Calculated properties

| Crystal | Symmetry | System | Theory | Result |
|---|---|---|---|---|
| CoPt<sub>4</sub>Cu | P4/mmm | - | DFT (r2SCAN) | relative change in magnetic moment per unit volumetric strain, (dM/M)/(dV/V) 0.26; B 238 GPa |
| CsIn<sub>2</sub>PuCl<sub>6</sub> | P1 | - | r2SCAN+rVV10 | mean atomic volume 32.3 Å^3/atom |
| Zr2CoCu | P4/mmm | - | DFT (r2SCAN) | unscreened Drude plasma energy 4.54 eV; lowest plasmon frequency 14.42 eV; total solar absorptance of an opaque surface 45 %; VLT (10 nm film) 34 %; width of the energy range where the principal components of Re ε differ in sign 0.00 eV; mean interband ε″ (800–2500 nm) 30 |
| lammerite (Cu<sub>3</sub>(AsO<sub>4</sub>)<sub>2</sub>) | P2<sub>1</sub>/c | - | r2SCAN+U | paramagnetic Curie temperature θ<sub>p</sub> -44 K |
| Ca2MgIn8 | P4/mmm | - | DFT (r2SCAN) | elastic stiffness C11 64.5 GPa; elastic stiffness C12 18.5 GPa; elastic stiffness C13 36.3 GPa; elastic stiffness C33 55.7 GPa; elastic stiffness C44 24.8 GPa; elastic stiffness C66 10.9 GPa |
| BiThTe | P4/nmm | - | hybrid DFT (HSE06) | computed bandgap energy 0.00 eV |
| Mg<sub>3</sub>InSn<sub>2</sub> | C2/c | Sn-119 Moessbauer spectrometry | DFT (r2SCAN) | chemical isomer shift of tin relative to SnO<sub>2</sub> or CaSnO<sub>3</sub> 2.35 mm/s; Mössbauer quadrupole splitting of tin -1.25 mm/s; Sn-site V<sub>zz</sub> 14.9 ×10²¹ V/m²; η<sub>Q</sub>(Sn) 0.20 |
| Ca<sub>2</sub>Cu<sub>6</sub>As<sub>5</sub> | I4/mmm | - | DFT (r2SCAN) | interband ε<sub>2</sub> at 3 eV 13; interband ε<sub>2</sub> at 5 eV 8.0 |